{"formula": "InGaZnO₄ in the amorphous phase", "case": "O atom (bonded to 1 In, 1 Ga and 2 Zn; 2.96 Å from the defect) at an O vacancy holding one H (charge +1; as H on metal; the missing O was bonded to 3 In and 1 Zn; nearest metals Zn at 1.8 Å, In at 2.2 Å, In at 2.3 Å, In at 2.5 Å and Zn at 3.0 Å)", "xc": "HSE06 on r²SCAN geometries", "remark": "such values missed their lab check; a learned potential made the glass", "C_Q (e²qQ/h) of ¹⁷O [MHz]": 4.25}